Simulation summary

r2SCAN+U run on TiSnO4 in P-421m, temperature: 300 finished: lattice thermal conductivity in its best direction at 300 K by the Boltzmann equation in r2SCAN+U = 11.48 W/(m K), mean lattice thermal conductivity with one isotope of each element at 300 K by the Boltzmann equation in r2SCAN+U = 11.03 W/(m K), share of the heat-carrying phonons' scattering that is by four-phonon collisions at 300 K by the Boltzmann equation in r2SCAN+U = 8.2 %, free path beyond which half of the heat is carried at 300 K by the Boltzmann equation in r2SCAN+U = 27.9 nm, lattice thermal conductivity along a at 300 K by the Boltzmann equation in r2SCAN+U = 10.63 W/(m K), lattice thermal conductivity along b at 300 K by the Boltzmann equation in r2SCAN+U = 10.63 W/(m K)
r2SCAN+U run on NiGeTeO6 in P42nm, temperature: 300 (remark: without scattering by spins) finished: lattice thermal conductivity in its best direction at 300 K by the Boltzmann equation in r2SCAN+U = 29.16 W/(m K), mean lattice thermal conductivity with one isotope of each element at 300 K by the Boltzmann equation in r2SCAN+U = 27.10 W/(m K), lattice thermal conductivity along a at 300 K by the Boltzmann equation in r2SCAN+U = 24.72 W/(m K), lattice thermal conductivity along b at 300 K by the Boltzmann equation in r2SCAN+U = 24.72 W/(m K), lattice thermal conductivity along c at 300 K by the Boltzmann equation in r2SCAN+U = 29.16 W/(m K)
r2SCAN+U run on Ca2Mn3O8 in C2/m, temperature: 300 (remark: without scattering by spins) finished: lattice thermal conductivity in its best direction at 300 K by the Boltzmann equation in r2SCAN+U = 21.18 W/(m K), mean lattice thermal conductivity with one isotope of each element at 300 K by the Boltzmann equation in r2SCAN+U = 17.59 W/(m K), lattice thermal conductivity along a at 300 K by the Boltzmann equation in r2SCAN+U = 13.18 W/(m K), lattice thermal conductivity along b at 300 K by the Boltzmann equation in r2SCAN+U = 18.69 W/(m K), lattice thermal conductivity along c at 300 K by the Boltzmann equation in r2SCAN+U = 21.15 W/(m K)
r2SCAN+U run on Cu1 Gd3 O6 in P-1, #2, temperature: 300 (remark: without scattering by spins) finished: lattice thermal conductivity in its best direction at 300 K by the Boltzmann equation in r2SCAN+U = 3.94 W/(m K), mean lattice thermal conductivity with one isotope of each element at 300 K by the Boltzmann equation in r2SCAN+U = 3.54 W/(m K), lattice thermal conductivity along a at 300 K by the Boltzmann equation in r2SCAN+U = 3.93 W/(m K), lattice thermal conductivity along b at 300 K by the Boltzmann equation in r2SCAN+U = 3.63 W/(m K), lattice thermal conductivity along c at 300 K by the Boltzmann equation in r2SCAN+U = 3.06 W/(m K)
r2SCAN+U run on DyCrO3 in Pnma, temperature: 300, grain: 50 (remark: without scattering by spins) finished: lattice thermal conductivity in its best direction at 300 K by the Boltzmann equation in r2SCAN+U = 10.24 W/(m K), mean lattice thermal conductivity with one isotope of each element at 300 K by the Boltzmann equation in r2SCAN+U = 9.83 W/(m K), lattice thermal conductivity along a at 300 K by the Boltzmann equation in r2SCAN+U = 9.43 W/(m K), lattice thermal conductivity along b at 300 K by the Boltzmann equation in r2SCAN+U = 10.24 W/(m K), lattice thermal conductivity along c at 300 K by the Boltzmann equation in r2SCAN+U = 9.64 W/(m K)
r2SCAN+U run on O12 S3 V2 in P2_1/c, #14 (remark: without scattering by spins) finished: lattice thermal conductivity in its best direction at 300 K by the Boltzmann equation in r2SCAN+U = 1.86 W/(m K)
r2SCAN+U run on O4 Ti1 V2 in Cmmm, #65, temperature: 300 (remark: without scattering by spins) finished: lattice thermal conductivity in its best direction at 300 K by the Boltzmann equation in r2SCAN+U = 21.43 W/(m K), mean lattice thermal conductivity with one isotope of each element at 300 K by the Boltzmann equation in r2SCAN+U = 13.70 W/(m K), lattice thermal conductivity along a at 300 K by the Boltzmann equation in r2SCAN+U = 10.78 W/(m K), lattice thermal conductivity along b at 300 K by the Boltzmann equation in r2SCAN+U = 8.73 W/(m K), lattice thermal conductivity along c at 300 K by the Boltzmann equation in r2SCAN+U = 21.43 W/(m K)
r2SCAN+U run on Ni1 O4 Te1 in I4_1md, #109, temperature: 300 (remark: without scattering by spins) finished: lattice thermal conductivity in its best direction at 300 K by the Boltzmann equation in r2SCAN+U = 19.97 W/(m K), mean lattice thermal conductivity with one isotope of each element at 300 K by the Boltzmann equation in r2SCAN+U = 19.06 W/(m K), lattice thermal conductivity along a at 300 K by the Boltzmann equation in r2SCAN+U = 17.90 W/(m K), lattice thermal conductivity along b at 300 K by the Boltzmann equation in r2SCAN+U = 17.90 W/(m K), lattice thermal conductivity along c at 300 K by the Boltzmann equation in r2SCAN+U = 19.97 W/(m K)
r2SCAN+U run on K1 Mn3 O6 in Cm, #8, temperature: 300 (remark: without scattering by spins) finished: lattice thermal conductivity in its best direction at 300 K by the Boltzmann equation in r2SCAN+U = 14.52 W/(m K), mean lattice thermal conductivity with one isotope of each element at 300 K by the Boltzmann equation in r2SCAN+U = 9.64 W/(m K), lattice thermal conductivity along a at 300 K by the Boltzmann equation in r2SCAN+U = 12.57 W/(m K), lattice thermal conductivity along b at 300 K by the Boltzmann equation in r2SCAN+U = 14.52 W/(m K), lattice thermal conductivity along c at 300 K by the Boltzmann equation in r2SCAN+U = 2.34 W/(m K)
r2SCAN+U run on O4 Sn1 V1 in I4_1md, #109, temperature: 300 (remark: without scattering by spins) finished: lattice thermal conductivity in its best direction at 300 K by the Boltzmann equation in r2SCAN+U = 4.95 W/(m K), mean lattice thermal conductivity with one isotope of each element at 300 K by the Boltzmann equation in r2SCAN+U = 4.53 W/(m K), lattice thermal conductivity along a at 300 K by the Boltzmann equation in r2SCAN+U = 4.30 W/(m K), lattice thermal conductivity along b at 300 K by the Boltzmann equation in r2SCAN+U = 4.30 W/(m K), lattice thermal conductivity along c at 300 K by the Boltzmann equation in r2SCAN+U = 4.95 W/(m K)
r2SCAN+U run on Ca2 O3 V1 in C2/m, #12, temperature: 300 (remark: without scattering by spins) finished: lattice thermal conductivity in its best direction at 300 K by the Boltzmann equation in r2SCAN+U = 22.20 W/(m K), mean lattice thermal conductivity with one isotope of each element at 300 K by the Boltzmann equation in r2SCAN+U = 21.07 W/(m K), lattice thermal conductivity along a at 300 K by the Boltzmann equation in r2SCAN+U = 21.95 W/(m K), lattice thermal conductivity along b at 300 K by the Boltzmann equation in r2SCAN+U = 20.33 W/(m K), lattice thermal conductivity along c at 300 K by the Boltzmann equation in r2SCAN+U = 20.68 W/(m K)
r2SCAN+U run on ScCrO3 in Pnma, temperature: 300 (remark: without scattering by spins) finished: lattice thermal conductivity in its best direction at 300 K by the Boltzmann equation in r2SCAN+U = 6.67 W/(m K), mean lattice thermal conductivity with one isotope of each element at 300 K by the Boltzmann equation in r2SCAN+U = 5.97 W/(m K), lattice thermal conductivity along a at 300 K by the Boltzmann equation in r2SCAN+U = 6.67 W/(m K), lattice thermal conductivity along b at 300 K by the Boltzmann equation in r2SCAN+U = 5.78 W/(m K), lattice thermal conductivity along c at 300 K by the Boltzmann equation in r2SCAN+U = 5.36 W/(m K)
r2SCAN+U run on ScVO3 in Ibca, temperature: 300 (remark: without scattering by spins) finished: lattice thermal conductivity in its best direction at 300 K by the Boltzmann equation in r2SCAN+U = 16.74 W/(m K), mean lattice thermal conductivity with one isotope of each element at 300 K by the Boltzmann equation in r2SCAN+U = 16.17 W/(m K), lattice thermal conductivity along a at 300 K by the Boltzmann equation in r2SCAN+U = 16.74 W/(m K), lattice thermal conductivity along b at 300 K by the Boltzmann equation in r2SCAN+U = 16.73 W/(m K), lattice thermal conductivity along c at 300 K by the Boltzmann equation in r2SCAN+U = 15.03 W/(m K)
r2SCAN+U run on Cu1 Ga1 O6 Te1 in P4_2nm, #102, temperature: 300 (remark: without scattering by spins) finished: lattice thermal conductivity in its best direction at 300 K by the Boltzmann equation in r2SCAN+U = 28.13 W/(m K), mean lattice thermal conductivity with one isotope of each element at 300 K by the Boltzmann equation in r2SCAN+U = 24.35 W/(m K), lattice thermal conductivity along a at 300 K by the Boltzmann equation in r2SCAN+U = 21.47 W/(m K), lattice thermal conductivity along b at 300 K by the Boltzmann equation in r2SCAN+U = 21.47 W/(m K), lattice thermal conductivity along c at 300 K by the Boltzmann equation in r2SCAN+U = 28.13 W/(m K)
r2SCAN+U run on Fe1 Li2 O4 Si1 in Pmn2_1, #31, temperature: 300 (remark: without scattering by spins) finished: lattice thermal conductivity in its best direction at 300 K by the Boltzmann equation in r2SCAN+U = 14.14 W/(m K), mean lattice thermal conductivity with one isotope of each element at 300 K by the Boltzmann equation in r2SCAN+U = 10.14 W/(m K), lattice thermal conductivity along a at 300 K by the Boltzmann equation in r2SCAN+U = 14.14 W/(m K), lattice thermal conductivity along b at 300 K by the Boltzmann equation in r2SCAN+U = 7.12 W/(m K), lattice thermal conductivity along c at 300 K by the Boltzmann equation in r2SCAN+U = 8.87 W/(m K)
r2SCAN+U run on Cu2 Ni1 O6 Te1 in Ibca, #73, temperature: 300 (remark: without scattering by spins) finished: lattice thermal conductivity in its best direction at 300 K by the Boltzmann equation in r2SCAN+U = 1.54 W/(m K), mean lattice thermal conductivity with one isotope of each element at 300 K by the Boltzmann equation in r2SCAN+U = 1.53 W/(m K), lattice thermal conductivity along a at 300 K by the Boltzmann equation in r2SCAN+U = 1.54 W/(m K), lattice thermal conductivity along b at 300 K by the Boltzmann equation in r2SCAN+U = 1.51 W/(m K), lattice thermal conductivity along c at 300 K by the Boltzmann equation in r2SCAN+U = 1.53 W/(m K)